{"compound": "V2SiO4", "space_group": "Pnma", "method": "r2SCAN+DMFT at 600 K, paramagnetic", "largest unscreened (instantaneous) local moment along one axis within DMFT [Bohr magnetons]": 3.01, "largest persistent on-site moment along one axis in the paramagnetic DMFT solution [Bohr magnetons]": 2.95, "theoretical energy gap of the paramagnetic state from dynamical mean-field theory [eV]": 3.5}
{"compound": "Cu3GeSi2O9", "space_group": "P-1", "method": "r2SCAN+DMFT at 600 K, paramagnetic", "largest unscreened (instantaneous) local moment along one axis within DMFT [Bohr magnetons]": 0.94, "largest persistent on-site moment along one axis in the paramagnetic DMFT solution [Bohr magnetons]": 0.86}